Simulation summary

crystal & space group & case & method & remark & result & experiment \\
\hline
Ir2UGe2 & P4/nmm & - & r2SCAN & - & net spin moment 0.00 μB per atom & - \\
BeAg2SiSe4 & I-4 & - & r2SCAN & - & formation enthalpy -0.48 eV per atom & - \\
Al4Cu3 & Ia-3d & (211) face & r2SCAN & - & surface energy σ 1.22 J m-2 & - \\
ordered AgGaTe1.5S0.5 & C2 & - & HSE06 with spin-orbit coupling where it matters, averaged at 300 K, over all directions & - & avg. mh* at the HSE06 level 0.44 m_e & - \\
In2BiTe3 & Immm & Br in an interstitial position (Br_{i}) & r2SCAN+rVV10 & with one In atom pushed out of its site, sensitive to the k-mesh, with the framework broken & binding energy of a single interstitial Br atom -0.64 eV & - \\
Ga2CoMg & Cmcm & - & r2SCAN & - & incompressibility 92 GPa & - \\
Sc4As3Se & Cmmm & - & PBEsol & - & incompressibility 93 GPa & - \\
La3Pd7Ge4 & C2/m & (20-1) surface & r2SCAN & - & ΔE_ads of undissociated H2S at the r²SCAN level -0.67 eV & - \\
KAlSb4 & Pnma & (101) surface & r2SCAN & - & ΔE_ads of undissociated CH4 at the r²SCAN level -0.15 eV & - \\
Mg4Sb2O9 & P-3c1 & - & DD-r2SCANH with spin-orbit coupling & - & smallest vertical gap relative to the band gap Eg, both from DD-r2SCANH 0.00 eV & - \\
Sn6CuNd2 & Cmmm & (151) face & r2SCAN & - & workfunction 3.96 eV & - \\
CsI2 & I4/mmm & - & G0W0 with spin-orbit coupling & - & calculated band gap 2.87 eV & - \\
GdMn3V4O12 & Im-3 & - & r2SCAN & - & formation enthalpy -2.62 eV per atom & - \\
ordered Hg0.4Cd0.6Se0.2S0.8 & I-4m2 & - & a search for surface states (r2SCAN) & - & calculated energy depth to which empty surface states extend into the bandgap 0.00 eV; calculated energy by which filled surface states extend into the bandgap 0.00 eV; calculated total in-gap energy width of surface states 0.00 eV & - \\
NiMo32W32 & Cm & non-spin-polarized & r2SCAN & - & atomic volume 15.8 Å³ per atom & - \\
Ga2Ag4Ba & Cmmm & (130) face & r2SCAN & - & surface energy σ 0.77 J m-2 & - \\
GaV3C & Cmcm & dilute limit of Bi doping & r2SCAN & - & solution energy of Bi 1.59 eV; Bi dissolution enthalpy under solute-saturated conditions 1.59 eV; volume change per Bi solute atom 9.5 Å³ & - \\
ErIrGa & Pnma & (112) surface & r2SCAN & - & surface energy σ 1.50 J m-2 & - \\
Co3Ni & P63/mmc & (0001) surface & r2SCAN & - & E_ads(O) from r2SCAN -0.30 eV; E_ads(C) from r2SCAN 2.40 eV; difference in adsorption energies (C minus O) at the r²SCAN level 2.699 eV & - \\
CdSe & Fm-3m & - & r2SCAN & - & calculated band gap 0.00 eV & CdSe (P63mc): band gap 1.74 eV (300 K) \\
Mn7Ba24GeO40 & I-4m2 & - & r2SCAN+U & - & formation enthalpy -2.66 eV per atom & - \\
NiMg16C24 & C2 & non-spin-polarized & r2SCAN & - & mass per unit volume 2.74 g/cm3; crystal binding energy relative to isolated atoms 5.06 eV per atom & - \\
Bi2SnZn & I-42d & (100) face & r2SCAN & - & surface energy σ 0.51 J m-2 & - \\
Sn3Zn3Cu6Se4S8 & Cm & Ni substituting for Cu (Ni_{Cu}) & r2SCAN, against HSE06's band edges & - & position of the defect's donor level below E_CBM 0.34 eV; distance of the deepest charge transition level from the closer band edge 0.34 eV; classical capture barrier 0.51 eV; acceptor-related photoluminescence band maximum ħω_max 0.48 eV & - \\
CsTlO2 & R-3m & - & HSE06 & - & calculated smallest direct gap 2.35 eV & - \\
In4CdSb4S & Cm & - & r2SCAN+rVV10 & - & calculated band gap 0.20 eV & - \\
Rh6Sn4B & P63/mmc & (0001) surface, sites: 2 & RPA, on RPBE's structures & - & adsorption energy of CO in the random phase approximation -1.84 eV & - \\
In5Y3S12 & P21/m & - & r2SCAN+rVV10 & - & lowest antisite pair formation energy 0.76 eV & - \\
Al2CuTc & P4/mmm & - & r2SCAN & - & incompressibility 177 GPa & - \\
CuLaSe2 & P3m1 & - & r2SCAN & - & mass per unit volume 5.85 g/cm3; E_hull (compound itself excluded from the hull) 96 meV per atom; crystal binding energy relative to isolated atoms 4.67 eV per atom & CuLaSe2 (monoclinic, P21/c): density 6.65 g/cm³ (X-ray) \\
CoMoTi4 & Cmmm & (100) face & r2SCAN & - & workfunction 4.32 eV & - \\
wurtzite AlAs & P63mc & - & HSE06+D3 & - & calculated band gap 2.39 eV & AlAs (F-43m): band gap 2.16 eV (approximate) \\